HfSiO$_4$ (P$\bar{6}$m2), -2% biaxial strain in the (10-10) plane by PBEsol -> E$_{strained}$ − E$_{unstrained}$ 6.214 meV/atom, average in-plane normal stress (+ tensile, − compressive) -2.125 GPa
GaAl$_2$AsSb$_2$ (Pm), +1.5% shear strain between [010] and [100] by PET-OMat-S (machine-learned potential) -> E$_{strained}$ − E$_{unstrained}$ 0.820 meV/atom, shearing stress (τ) 0.613 GPa
SrAg2Si2 (I4/mmm), +2% biaxial strain in the (001) plane by PET-MAD-S 1.6 (machine-learned potential) -> E$_{strained}$ − E$_{unstrained}$ 5.439 meV/atom, average in-plane normal stress (+ tensile, − compressive) 2.104 GPa
LiCl (P63mc), +3% shear strain between [0001] and [11-20] by PET-MAD-S 1.6 (machine-learned potential) -> E$_{strained}$ − E$_{unstrained}$ 0.478 meV/atom, shearing stress (τ) 0.241 GPa
YSc$_5$GaN$_7$ (Cm), +1.6% biaxial strain in the (001) plane by PBEsol -> E$_{strained}$ − E$_{unstrained}$ 7.123 meV/atom, average in-plane normal stress (+ tensile, − compressive) 6.201 GPa
InGaO$_3$ (R32), -1.5% biaxial strain in the (0001) plane by PBE -> E$_{strained}$ − E$_{unstrained}$ 6.145 meV/atom, average in-plane normal stress (+ tensile, − compressive) -5.457 GPa
ordered W$_{0.5}$Mo$_{0.5}$S$_{1.5}$Se$_{0.5}$ (P3m1), -2.25% biaxial strain in the (0001) plane, other dimensions held by GFN1-xTB (tight binding) (remark: doubtful: it relaxed to a cell whose proportions differ from the given one's by over 8%) -> E$_{strained}$ − E$_{unstrained}$ 12.10 meV/atom, average in-plane normal stress (+ tensile, − compressive) -5.087 GPa
HfTi2VO8 (P-4m2), +3.6% biaxial strain in the (001) plane, other dimensions held by PBEsol (remark: doubtful) -> E$_{strained}$ − E$_{unstrained}$ 40.13 meV/atom
ordered Li$_2$TiSi$_{0.5}$Ge$_{0.5}$O$_5$ (P$\bar{4}$m2), +3.6% biaxial strain in the (001) plane, other dimensions held by PET-MAD-S 1.6 (machine-learned potential) -> E$_{strained}$ − E$_{unstrained}$ 23.30 meV/atom, average in-plane normal stress (+ tensile, − compressive) 9.338 GPa
MgAl2SnO6 (P-3m1), -2% biaxial strain in the (0001) plane by MACE-MPA-0+D3(BJ) (machine-learned potential) -> E$_{strained}$ − E$_{unstrained}$ 10.54 meV/atom, average in-plane normal stress (+ tensile, − compressive) -8.006 GPa
ZB InP, -4.5% biaxial strain in the (001) plane, other dimensions held by SevenNet-0 (machine-learned potential) -> E$_{strained}$ − E$_{unstrained}$ 47.88 meV/atom, average in-plane normal stress (+ tensile, − compressive) -7.009 GPa
ordered MgSe$_{0.25}$Te$_{0.75}$ (Cm), +3% biaxial strain in the (001) plane by PBEsol -> E$_{strained}$ − E$_{unstrained}$ 7.061 meV/atom, average in-plane normal stress (+ tensile, − compressive) 1.189 GPa
ScAl$_3$O$_6$ (R3), +3.6% uniaxial strain along [0001], other dimensions held by PBEsol -> E$_{strained}$ − E$_{unstrained}$ 12.93 meV/atom, applied uniaxial stress (σ > 0 for tension) 12.25 GPa
CaMoS$_2$Cl (I$\bar{4}$m2), +3% uniaxial strain along [100], other dimensions held by LDA (remark: doubtful) -> E$_{strained}$ − E$_{unstrained}$ 5.897 meV/atom
hexagonal-diamond Ge (P63/mmc), +1% uniaxial strain along [11-20] by rev-vdW-DF2 -> E$_{strained}$ − E$_{unstrained}$ 0.708 meV/atom, applied uniaxial stress (σ > 0 for tension) 1.008 GPa
TaMo2Cu2Al6 (Cm), -1.6% biaxial strain in the (001) plane by PET-OMat-S (machine-learned potential) -> E$_{strained}$ − E$_{unstrained}$ 3.821 meV/atom, average in-plane normal stress (+ tensile, − compressive) -2.666 GPa
ordered PbHf$_{0.5}$Ti$_{0.5}$O$_3$ (Fm$\bar{3}$m), +1.5% biaxial strain in the (001) plane by PBE+U -> E$_{strained}$ − E$_{unstrained}$ 5.997 meV/atom, average in-plane normal stress (+ tensile, − compressive) 4.524 GPa
InGaAlN$_3$ (Cmc2$_1$), +0.5% biaxial strain in the (010) plane by PBEsol -> E$_{strained}$ − E$_{unstrained}$ 0.558 meV/atom, average in-plane normal stress (+ tensile, − compressive) 1.585 GPa
ordered Si$_{0.5}$Ge$_{0.5}$ (P$\bar{3}$m1), +2.4% biaxial strain in the (0001) plane, other dimensions held by Tersoff (force field) -> E$_{strained}$ − E$_{unstrained}$ 15.84 meV/atom, average in-plane normal stress (+ tensile, − compressive) 4.716 GPa
ordered In$_{0.125}$Ga$_{0.75}$Al$_{0.125}$N (Pm), -1% biaxial strain in the (010) plane by PBEsol -> E$_{strained}$ − E$_{unstrained}$ 2.687 meV/atom, average in-plane normal stress (+ tensile, − compressive) -3.655 GPa
YAgSTe (Pmm2), -2% biaxial strain in the (001) plane by LDA -> E$_{strained}$ − E$_{unstrained}$ 6.386 meV/atom, average in-plane normal stress (+ tensile, − compressive) -2.182 GPa
HfSSe (P3m1), +1.5% biaxial strain in the (0001) plane, other dimensions held by vdW-DF -> E$_{strained}$ − E$_{unstrained}$ 4.957 meV/atom, average in-plane normal stress (+ tensile, − compressive) 2.029 GPa
ScMnNi$_4$In$_2$ (R$\bar{3}$m), -1.5% biaxial strain in the (0001) plane by MACE-MPA-0 (machine-learned potential) -> E$_{strained}$ − E$_{unstrained}$ 5.279 meV/atom, average in-plane normal stress (+ tensile, − compressive) -3.887 GPa
WN$_2$ (P6$_3$/mmc), -2.4% uniaxial strain along [0001] by PBE -> E$_{strained}$ − E$_{unstrained}$ 15.33 meV/atom, applied uniaxial stress (σ > 0 for tension) -20.90 GPa
PbBr2 (Cmce), +3% biaxial strain in the (001) plane by LDA -> E$_{strained}$ − E$_{unstrained}$ 5.685 meV/atom, average in-plane normal stress (+ tensile, − compressive) 0.891 GPa
ordered Hf$_{0.5}$Zr$_{0.25}$Ti$_{0.25}$N (Cm), +3% biaxial strain in the (010) plane, other dimensions held by PET-OMAD-S (machine-learned potential) -> E$_{strained}$ − E$_{unstrained}$ 33.51 meV/atom, average in-plane normal stress (+ tensile, − compressive) 15.41 GPa
ZnIn2Se4 (I-4), -2% biaxial strain in the (001) plane by PET-OMAD-S (machine-learned potential) -> E$_{strained}$ − E$_{unstrained}$ 3.341 meV/atom, average in-plane normal stress (+ tensile, − compressive) -1.047 GPa
GaAl2Sb3 (I-4m2), +1% uniaxial strain along [001] by MACE-MPA-0 (machine-learned potential) -> E$_{strained}$ − E$_{unstrained}$ 0.420 meV/atom, applied uniaxial stress (σ > 0 for tension) 0.454 GPa
Eu$_2$MgO$_3$ (Immm), -1.6% biaxial strain in the (010) plane by MACE-MPA-0 (machine-learned potential) -> E$_{strained}$ − E$_{unstrained}$ 5.372 meV/atom, average in-plane normal stress (+ tensile, − compressive) -3.958 GPa
In$_3$Ga$_2$Al$_2$As$_7$ (R3m), -1% biaxial strain in the (0001) plane by PBEsol -> E$_{strained}$ − E$_{unstrained}$ 2.206 meV/atom, average in-plane normal stress (+ tensile, − compressive) -1.384 GPa
ScAlO$_3$ (R32), +0.75% biaxial strain in the (11-20) plane by PBEsol -> E$_{strained}$ − E$_{unstrained}$ 1.173 meV/atom, average in-plane normal stress (+ tensile, − compressive) 2.618 GPa
ordered Hf$_{0.25}$Zr$_{0.75}$O$_2$ (Amm2), -3% uniaxial strain along [001] by PBE -> E$_{strained}$ − E$_{unstrained}$ 9.288 meV/atom, applied uniaxial stress (σ > 0 for tension) -8.803 GPa